Computed values

[r²SCAN+rVV10] cation-deficient wurtzite Al0.75Sc0.25N with 2.08% of cation sites vacant to compensate Si on 6.25% of cation sites, (0001) film at -1% biaxial strain, one quasi-random Al32Sc12Si3N48 cell (remark: not checked against measurements): √(C33^D/ρ) = 9.44 km/s
[hybrid DFT (HSE06)] wurtzite Al0.67Sc0.33N co-doped with Be on 8.33% of cation sites and O on 8.33% of anion sites, stress-free, one quasi-random Al28Sc16Be4N44O4 cell: √(C33^D/ρ) = 8.59 km/s
[DFT (LDA)] wurtzite AlN with B on 8.33% of the cation sites, stress-free, one quasi-random Al44B4N48 cell: √(C33^D/ρ) = 11.09 km/s
[DFT (r2SCAN)] erbium-doped wurtzite GaN (16.7% of cation sites), stress-free, one quasi-random Ga40Er8N48 cell (remark: not checked against measurements): √(C33^D/ρ) = 6.67 km/s
[DFT (r2SCAN)] Sr-Zr co-doped wurtzite GaN with 4.17% Sr and 4.17% Zr on the cation sites, stress-free, one quasi-random Ga44Sr2Zr2N48 cell (remark: not checked against measurements): √(C33^D/ρ) = 7.56 km/s
[r²SCAN+rVV10] wurtzite Al0.67Sc0.33N co-doped with Zn on 8.33% of cation sites and O on 8.33% of anion sites, stress-free, one quasi-random Al28Sc16Zn4N44O4 cell: √(C33^D/ρ) = 8.25 km/s
[DFT (PBEsol)] indium-doped wurtzite AlN (8.33% of cation sites), (0001) film at +2% biaxial strain, one quasi-random Al44In4N48 cell (remark: not checked against measurements): √(C33^D/ρ) = 9.56 km/s
[r²SCAN+rVV10] lanthanum-doped wurtzite GaN (8.33% of cation sites), (0001) film at +1% biaxial strain, one quasi-random Ga44La4N48 cell (remark: not checked against measurements): √(C33^D/ρ) = 7.39 km/s
[DFT (LDA)] wurtzite ZnO with Li on 8.33% of the cation sites and Sc on 8.33% of the cation sites, stress-free, one quasi-random Zn40Li4Sc4O48 cell (remark: not checked against measurements): √(C33^D/ρ) = 5.81 km/s
[DFT (LDA)] vacancy-compensated Zn-doped wurtzite AlN (Zn on 6.25% of cation sites, vacancies on 2.08% of N sites), stress-free, one quasi-random Al45Zn3N47 cell: √(C33^D/ρ) = 10.36 km/s
[DFT (r2SCAN)] Li-Ta co-doped wurtzite GaN with 8.33% Li and 8.33% Ta on the cation sites, stress-free, one quasi-random Ga40Li4Ta4N48 cell (remark: not checked against measurements): √(C33^D/ρ) = 6.82 km/s
[DFT (LDA)] boron-doped wurtzite Ga0.75Sc0.25N (12.5% of cation sites), stress-free, one quasi-random Ga30Sc12B6N48 cell (remark: not checked against measurements): √(C33^D/ρ) = 7.36 km/s
[DFT (LDA)] wurtzite GaN with Zn on 8.33% of the cation sites and Si on 8.33% of the cation sites, stress-free, one quasi-random Ga40Zn4Si4N48 cell (remark: not checked against measurements): √(C33^D/ρ) = 8.18 km/s
[DFT (PBEsol)] wurtzite AlN with B on 16.7% of the cation sites, with the dopants filling whole columns along c, stress-free, Al40B8N48 cell: √(C33^D/ρ) = 10.86 km/s
[DFT (PBEsol)] Zn-Si co-doped wurtzite GaN with 4.17% Zn and 4.17% Si on the cation sites, stress-free, one quasi-random Ga44Zn2Si2N48 cell (remark: not checked against measurements): √(C33^D/ρ) = 8.02 km/s
[r²SCAN+rVV10] scandium-doped wurtzite GaN (50% of cation sites), (0001) film at 0% biaxial strain, one quasi-random Ga24Sc24N48 cell (remark: not checked against measurements): √(C33^D/ρ) = 6.60 km/s